Computed values

r²SCAN predicts that an H atom (of a hydroxyl; nearest O at 0.977 and 1.91 Å; its O has Zn at 1.98 Å (which has 4 O), Zn at 2.07 Å (5 O), Zn at 2.40 Å (5 O)) at interstitial H (charge +1; as a hydroxyl; nearest metals Zn at 2.4 Å, Zn at 2.5 Å, Zn at 2.6 Å, Zn at 2.8 Å and Zn at 2.8 Å) in amorphous ternary oxide containing gallium and zinc in a mole ratio of 1 to 5 (remark: such values missed their lab check, which had only other elements; a learned potential made the glass) has a ²H quadrupole coupling constant C_Q of 0.258 MHz and a ηQ of 0.03. PBEsol ΔSCF on r2SCAN geometries predicts that C_O–Ti_Zr in monoclinic zirconium(IV) oxide (charge +2, on the O site with 3 Zr at 2.05 to 2.16 Å, atom: C with 2 O at 1.47 to 1.49 Å, 1 Ti at 1.98 Å and 2 Zr at 2.43 to 2.79 Å, part of the defect) (remark: such values missed their lab check; less sure, as charge may have moved towards the hole) has a ΔEB(C 1s) relative to C_i (q = +4) of -5.79 eV. RPBE//rev-vdW-DF2 gives CH3CH(CH3)NH_ads → CH3CH(CH3)N_ads + H_ads on aluminum-terminated Ni2Al3(10-11) an energy barrier for the surface reaction from the adsorbed initial state of 1.75 eV. HSE06 on r2SCAN geometries predicts that a Ga atom (bonded to 4 O; 3.40 Å from the defect) at an O vacancy (charge +2; the missing O was bonded to 1 In and 1 Ga; nearest metals In at 2.3 Å, Zn at 2.9 Å, Ga at 3.1 Å, In at 3.2 Å and In at 3.3 Å) in melt-quenched amorphous InGaZnO4 (quench rate 3 K/ps) (remark: such values missed their lab check; a learned potential made the glass; includes a lasting rearrangement of the glass) has a C_Q (e²qQ/h) of ⁷¹Ga of 17.9 MHz. r2SCAN molecular dynamics gives the recoil ejection of Ga(OH) from the surface of GaN(10-10):OH,H (OH on each top Ga, H on each top N) (12.06 eV center-of-mass recoil of Ga(OH) along the outward normal, with its Ga atom 2.15 Å below the highest atom and 3 Ga-N bonds to the substrate, cell area 0.99 nm², T = 0 K, one trajectory) a surface-normal KE of Ga(OH) at 10.3 fs of 10.71 eV, a surface-normal KE of Ga(OH) at 20.8 fs of 8.21 eV, a surface-normal KE of Ga(OH) at 34.3 fs of 5.31 eV, a surface-normal KE of Ga(OH) at 50.8 fs of 3.07 eV, a surface-normal KE of Ga(OH) at 73.3 fs of 1.67 eV and a surface-normal KE of Ga(OH) at 103.3 fs of 0.88 eV. harmonic transition-state theory on RPBE//rev-vdW-DF2 gives AlF3* → AlF2* + F* on C-precovered, Al-terminated Al3Ta(110) (8.6 C/nm²) (slab cell with a surface area of 1.4 nm²) (remark: the layer has a lower arrangement that the search missed; the surface itself rearranges; counts from the reactant's rearranged layer; the top may be too high, as its layer is in a higher form than the reactant's; may include a further rebuilding of the surface; any barrier to entering the layer is left out) a log10(sr) at 300 °C, with sr the reactive sticking coefficient without blocking by the layer of 0.0. PBE0-D3(BJ)//ωB97X-D3(BJ) gives the gas-phase dissociation MnCp(CO)(SMe2) → MnCp(SMe2) + CO (remark: not checked against measurements) a BDE(0 K) of 1.47 eV. RPBE ΔSCF on r2SCAN+rVV10 geometries predicts that a Cl atom (bonded to Si, and to Ni of the surface) of intact adsorbed SiCl2 on NiSi(010) (clean surface, Pnma indexing, b = shortest axis) (adsorbed at a surface density of 0.89 × 10¹⁴ per cm²) (remark: its lab check passed, but had no case like this; the thin slab distorts; the surface is metastable, as it has a lower form; at best metastable, as a reacted form is lower) has a Cl 2p3/2 BE (vs. EF, one-point calibration to experiment) of 199.22 eV. B3LYP-D4/C-PCM predicts that the second saddle point for aqueous scission of the Si-N bond in Si(OH)3-NHSi(OH)3 by OH⁻ in the presence of N(CH3)4⁺ (silicon nitride cluster model) (3 further explicit waters, etchant at 1 mol/L, its parts already together, associative path; at this point: H transfer) has a d(Si–N) for the bond to the leaving group of 1.936 angstrom and an abs(ν_imag) of 1055 cm⁻¹. r2SCAN+rVV10 predicts that Sr single atom + V_Se(top) + V_Se(bottom), nearest pair, in free-standing 1T-HfSe2 monolayer (remark: not checked against measurements; the empty opening is metastable) has a permeation barrier across the sheet, referenced to the landing site of 1.55 eV and a through-plane migration barrier across the sheet from the deepest site of 1.58 eV. r²SCAN predicts that GaN (P63mc) with Y on 6.25% of the Ga sites (2.7×10²¹ cm⁻³) (periodic array of neutral dopants, at the undoped r2SCAN lattice, no spin-orbit coupling) (remark: the same calculation in HSE06 missed its lab check) has a calculated ΔEg on doping (host-like band edges) of 0.151 eV. r2SCAN+rVV10 predicts that hydroxylated α-Al2O3(1-102), with 4.1 terminal OH and 4.1 bridging OH per nm², after adsorbing 0.8 HF per nm² (1.22 nm² slab cell) (remark: the starting surface has a lower form) has a mean Bader charge before modification of surface Al bonded to 1 F of the added atoms of 2.60 e, a Q_Bader (mean, after modification) of surface Al bonded to 1 added F of 2.61 e, an average initial length of the Al–O back bonds left unbroken by the modification, for surface Al atoms that bond to 1 added F of 1.969 angstrom and an average length of the unbroken Al–O back bonds after surface modification, for surface Al atoms with 1 added F attached of 1.942 angstrom. r2SCAN ΔSCF on r2SCAN+rVV10 geometries predicts that a surface Hf atom (bonded to 5 O and H, and to Si of the adsorbate; 0.9 Å below the adsorbate-free surface's top heavy atom) beside intact adsorbed SiHMe3 on HfO2(001) (monoclinic, clean surface) (adsorbed at a surface density of 0.95 × 10¹⁴ per cm²) (remark: its lab check passed, but had no case like this; the surface is metastable, as it has a lower form; at best metastable, as a reacted form is lower; less sure for a transition metal in a compound) has a ΔEB(Hf 4f7/2) relative to the substrate line of 0.00 eV, an initial-state component of the Hf 4f7/2 binding energy shift with respect to the substrate line of -0.07 eV and a ΔBE_final(Hf 4f7/2) vs. substrate peak of 0.07 eV. scalar-relativistic CCSD(T) gives a pair of neutral Mn and Tc atoms in vacuum (lowest-energy state found, zero impact parameter, as a function of c.m. collision energy) (remark: not checked against measurements; less sure, as one determinant describes the pair poorly) a distance of closest approach r0 at E = 1 eV of 1.898 angstrom, a distance of closest approach r0 at E = 3 eV of 1.559 angstrom and a distance of closest approach r0 at E = 10 eV of 1.394 angstrom. r²SCAN gives Be on Hf's site in HfSiO4 [I41/amd] an unpaired electron count at charge +2 of 0.0, an unpaired electron count at charge -1 of 1 and an unpaired electron count at charge -2 of 0.0. r2SCAN-D4//ωB97X-D3(BJ) predicts that the gas-phase reaction Hf(MeCp)2(CH3)2 + SiF(OH)(OSiH3)2 → Hf(OSiF(OSiH3)2)(MeCp)(CH3)2 + MeCpH (second reactant: a molecular model of a silanol beside a fluoride; surface modeled: silica; MeCpH: 1-methylcyclopentadiene) (remark: not checked against measurements; part of the path wasn't followed, so the barrier may be higher) has a ΔH‡(298 K) relative to separated reactants on the singlet surface of 33.4 kJ mol⁻¹. HSE06 on r2SCAN geometries predicts that an In atom (bonded to 5 O and 1 H; to 6 O without the defect; 2.32 Å from the defect) at an O vacancy holding one H (charge +1; as H on metal; the missing O was bonded to 2 In, 1 Ga and 1 Zn; nearest metals Ga at 1.8 Å, Zn at 2.3 Å, In at 2.6 Å, In at 2.9 Å and In at 3.1 Å) in amorphous In-Ga-Zn oxide (In:Ga:Zn = 3:1:1) (remark: such values missed their lab check, which had only other elements; a learned potential made the glass) has a ¹¹⁵In C_Q of -276 MHz. r2SCAN ΔSCF gives an O atom (neighbours Zn at 2.04 Å (which has 4 O), Ga at 2.07 Å (5 O), In at 2.17 Å (5 O), In at 2.24 Å (6 O)) in amorphous In-Ga-Zn oxide (In:Ga:Zn = 1:3:6) (defect-free, quenched sample 6) (remark: not checked against measurements; a learned potential made the glass) a ΔEB(O 1s) with respect to the pristine-film O average of -0.28 eV. rev-vdW-DF2 gives the reaction CH3N(C)CH2CH(CH3)O* + O* → CH3N(C)CH2C(CH3)O* + OH* on Ni(111) (remark: not checked against measurements) an energy change of the surface reaction, each species adsorbed on its own of 0.56 eV. HISS gives O interstitial near the interface of SiO2 on both c-plane faces of 4H-SiC (model no. 3) (0.7 Å into the amorphous SiO2 from interface 1, the Si face, (0001), of 4H-SiC against SiO2, bonded to 1 C + 1 Si at charge +2, bonded to 2 Si at charge -2) (remark: one site in one model; shallow levels aren't counted) a stable charge state in the p-type limit (EF at the top of the 4H-SiC valence band) of 2 e and a stable charge state for EF at the 4H-SiC conduction band minimum of 0.00 e. r2SCAN+rVV10 gives EtOH adsorbed on bare tetragonal W2N(001), of the β-Mo2N type (molecularly adsorbed at 0.68 per nm²) (remark: this method missed its lab check; the surface is metastable, as it has a lower form) an E_slab+ads − E_slab − E_ads,free of -1.33 eV. PBEsol ΔSCF on HSE06 geometries gives a Si atom (bonded to 1 N at 1.84 Å, 2 Si at 2.38 to 2.49 Å and 1 Ge at 2.53 Å; bonded to the added N; 1.8 Å into the Si0.75Ge0.25 from the Si0.75Ge0.25/SiO2 interface at the channel's upper face) at N on Si's site with added H (charge 0; 3.2 Å into the Si0.75Ge0.25 from the Si0.75Ge0.25/SiO2 interface at the channel's upper face) in a stack of HfO2/SiO2 on strained Si0.75Ge0.25(001) with the in-plane lattice constant of Si (remark: atoms' shifts narrowly missed their lab check; one small model of the interface; the alloy is an ordered stand-in; the frozen core made Si's shifts 12% too large in test molecules) a Si 2p core-level shift relative to the mean binding energy inside defect-free Si0.75Ge0.25 of 0.86 eV, a Si 2p ΔBE (initial-state part, ref. mean BE inside Si0.75Ge0.25 without the defect) of 0.70 eV and a final-state contribution to the Si 2p binding-energy shift relative to the mean line inside defect-free Si0.75Ge0.25 of 0.16 eV. DD-PBE0 on HSE06 geometries gives As_Ge–F_O in argutite (germanium(IV) oxide) (charge +1, spin 1/2, about Cs symmetry, nucleus: O with 2 Ge at 1.88 to 1.89 Å and 1 As at 1.93 Å, 1.93 Å from the atom with the most spin, mean of 2 alike) (remark: this charge is never the stable one) an isotropic ¹⁷O HFCC of -116 MHz, an anisotropic ¹⁷O hyperfine coupling constant b (A∥ = a + 2b) of -15.9 MHz, a ¹⁷O quadrupole coupling constant of 8.21 MHz and an atomic spin population (Voronoi partitioning) of 0.098 electrons. r2SCAN+rVV10//rev-vdW-DF2 predicts that the surface reaction Al(C2H5)Cl2* → AlCl2* + C2H5* on η2 CuAl(001) (Al/Cu termination, b < c < a setting) (remark: this method puts whole depositions too far uphill) has an energy change of the surface reaction, each species adsorbed on its own of 0.35 eV. optB88-vdW//rev-vdW-DF2 gives dissociation of adsorbed Ru(acac)2(CO)2 into Ru(CH3C(O)CHC(CH2)O)(acac)(CO)2* and H* over Ru(10-15) at a precoverage of 5.9 CO per nm² (1.69 nm² cell, acac: acetylacetonate) (remark: the same calculation in rev-vdW-DF2 missed its lab check on clean surfaces' barriers; any barrier to entering the layer is left out) a transition-state energy referenced to the vapour-phase reactant of -2.10 eV. CCSD(T)//ωB97X-D3(BJ) predicts that gas-phase dissociative attachment (e + Co(CO)3(NO) → NO⁻ + Co(CO)3) (remark: not checked against measurements; some of this molecule's thresholds have a large triples correction; spin-contaminated) has an Eth (thermochemical, 0 K) of 2.26 eV. HSE06 on r2SCAN geometries gives an O atom (bonded to 1 In and 2 Ga; 2.94 Å from the defect) at an O vacancy holding one H (charge -1; as H on metal; the missing O was bonded to 1 In and 2 Ga; nearest metals Ga at 1.5 Å, In at 1.6 Å, Ga at 2.3 Å, Ga at 3.3 Å and In at 3.4 Å) in amorphous ternary oxide containing indium and gallium in a mole ratio of 1 to 2 (remark: such values missed their lab check; a learned potential made the glass; metals trap two of the electrons, and in HSE06 such forms are almost never as stable as charge +1) a ¹⁷O quadrupole coupling constant (C_Q) of 5.89 MHz. r²SCAN predicts that an O atom (neighbours Ga at 1.85 Å (which has 4 O), Zn at 2.08 Å (4 O), Zn at 2.15 Å (4 O), In at 2.17 Å (6 O); 2.29 Å from the defect) at an O vacancy holding one H (charge +1; as H on metal; the missing O was bonded to 1 Ga and 2 Zn; nearest metals Ga at 1.8 Å, Zn at 1.9 Å, Zn at 2.1 Å, Zn at 2.9 Å and Ga at 3.3 Å) in amorphous indium gallium zinc oxide with an atomic ratio of In:Ga:Zn = 2:1:3 (remark: such values missed their lab check; a learned potential made the glass; the sign means little, as η is near 1) has a ¹⁷O quadrupole coupling constant (C_Q) of 2.97 MHz and a ηQ of 0.94. r2SCAN+rVV10 gives one Pd adatom at the A step of Ir(111), the step with a square microfacet (remark: this method missed its lab check on metal adatoms) an adsorption energy at the base of the step, with respect to an isolated atom (negative means binding) of -5.018 eV. rev-vdW-DF2 predicts that the band of the symmetric C-H stretch of CH3 bonded to O (3 modes per cell) at the reacting site before the step O-Hf(OMe)3* + H2O → O-Hf(OH)(OMe)2* + MeOH (earlier: Hf(OMe)4 monomer binds at O-H and loses OMe as MeOH) on low-cristobalite SiO2(101) (single-silanol coverage: 4.9 nm⁻²) (1.6 nm² per periodic cell) (remark: not checked against measurements) has an IIR per cell (E ⊥ surface) of 76 km/mol. r2SCAN+rVV10 gives wurtzite-type GaN with magnesium substituted on 6.25% and molybdenum on 2.08% of the cation sites (σ = 0, Ga44Mg3MoN48 SQS (one configuration), homogeneous P reversal, wurtzite → h-BN-like → inverted wurtzite) (remark: not checked against measurements) a ferroelectric switching energy barrier of 411.8 meV per formula unit, a relative energy of the reversed state (initial state = 0, dopants not redistributed) of -3.2 meV per formula unit and a switched charge density along c divided by two (Ps) of 132.5 μC cm⁻². r2SCAN+rVV10 gives the etch step (*Ge)GeF3 + Br(g) → *Ge• + GeBrF3(g) (Br• breaking the last Ge-Ge back bond; once the site has reacted with 2 F2) on Ge(110) with every top Ge atom bearing a single F (1.36 nm² slab cell) (remark: this method missed its lab check on barriers; semilocal DFT tends to lower or remove radicals' barriers) an activation energy from the adsorbed state of 0.27 eV.